First-principles data

KCaBi (space group P4/nmm, #129); r²SCAN; ρ_calc 3.90 g cm⁻³; decomposition energy (negative if stable) -76 meV atom⁻¹; cohesive energy 2.62 eV per atom
Tl3CrCl5 (space group I4/mcm); GGA-PBE; ρ_calc 5.05 g cm⁻³; decomposition energy (negative if stable) 101 meV atom⁻¹; cohesive energy 2.87 eV per atom
N2S4O2 (space group P-1, #2); r²SCAN+D4; ρ_calc 2.11 g cm⁻³; decomposition energy (negative if stable) 299 meV atom⁻¹
BeF2 (space group P6_1, #169); r²SCAN; ρ_calc 2.00 g cm⁻³; decomposition energy (negative if stable) 10 meV atom⁻¹; cohesive energy 5.35 eV per atom [expt.: BeF2 (amorphous): density = 1.986 g/cm³ (298 K); BeF2 (phase not stated): cohesive energy = 1502 kJ/mol (atomization energy of the solid, per formula unit)]
VReBr6 (space group P-62m); r²SCAN+U+rVV10; ρ_calc 5.31 g cm⁻³; decomposition energy (negative if stable) 51 meV atom⁻¹
AgAsF6 (space group R-3m, #166); r²SCAN; ρ_calc 4.88 g cm⁻³; decomposition energy (negative if stable) 7 meV atom⁻¹; cohesive energy 3.45 eV per atom
KAsF4 (space group C2, #5); r²SCAN+rVV10; ρ_calc 3.26 g cm⁻³; decomposition energy (negative if stable) 17 meV atom⁻¹; cohesive energy 3.85 eV per atom
InNbO3 (space group Fd-3m); r²SCAN; ρ_calc 5.74 g cm⁻³; cohesive energy 5.75 eV per atom; DOS at EF 0.048 per eV per atom
ordered W0.5Mo0.5O3 (space group Pmn2_1, #31); GGA-PBE; ρ_calc 5.47 g cm⁻³; decomposition energy (negative if stable) 4 meV atom⁻¹; cohesive energy 6.23 eV per atom
SrMnSn (space group P4/nmm, #129); r²SCAN; ρ_calc 5.15 g cm⁻³; decomposition energy (negative if stable) -13 meV atom⁻¹; cohesive energy 3.30 eV per atom
LaV2Ru2Cu (space group Cmcm, #63); r²SCAN+rVV10; ρ_calc 8.44 g cm⁻³; decomposition energy (negative if stable) 40 meV atom⁻¹; cohesive energy 5.52 eV per atom; DOS at EF 0.74 per eV per atom
Sr2MgO2Cl2 (space group I4/mmm, #139); r²SCAN+rVV10; ρ_calc 4.06 g cm⁻³; decomposition energy (negative if stable) 23 meV atom⁻¹; cohesive energy 5.00 eV per atom
K2CrCl4F2 (space group C2/m, #12); r²SCAN+U; ρ_calc 2.48 g cm⁻³
L21 Ni2TaGa; GGA-PBE; ρ_calc 11.42 g cm⁻³; decomposition energy (negative if stable) 5 meV atom⁻¹; cohesive energy 5.42 eV per atom; DOS at EF 0.52 per eV per atom
CrAs2O7 (space group P1); r²SCAN; ρ_calc 4.39 g cm⁻³; decomposition energy (negative if stable) 43 meV atom⁻¹; cohesive energy 4.38 eV per atom
K2NpO4 (space group I4/mmm); r²SCAN; ρ_calc 5.17 g cm⁻³; decomposition energy (negative if stable) -76 meV atom⁻¹; cohesive energy 5.21 eV per atom